Formula; Space group; Functional; Remark; E_form [eV/atom]
ZrV5C6; P4/mmm; rMS-RPBEl; doubtful: it includes the strain energy of another functional's geometry; -0.4